DFT results

crystal & symmetry & system & functional & remark & magnetization M [μ_B/atom] \\
\hline
Cr$_2$AgCu & P4/mmm & - & EV93 & - & 0.00 \\
MnAlSn & P4/nmm & parallel spin alignment & DFT (LDA) & - & 0.50 \\
murdochite-type Mg$_6$MnO$_8$ & - & uniaxial [001] strain of +1%, laterally clamped & PBEsol+SOC & - & 0.20 \\
Mn$_8$Cr & I4/mmm & lattice fixed to that of V$_8$Cr & MS1 & doubtful & 1.24 \\